First-principles data

[DFT (r2SCAN)] bct tin (#139): calculated band gap Eg = 0.00 eV [experiment: Sn (α (gray tin), Fd-3m): band gap = 0.0 eV (zero-gap)]
[HSE06@PBE] WMoTe4 (Pmmn), sheet, 4 layers: calculated band gap Eg = 1.26 eV